Pd<sub>3</sub>Ag<sub>2</sub>Hg<sub>2</sub> (#15) by r2SCAN (remark: doubtful: the cell and its end members may not have kept one structure) => energy of mixing from Pd3Ag4 and Pd3Hg4 in the Immm structure -38.06 meV/atom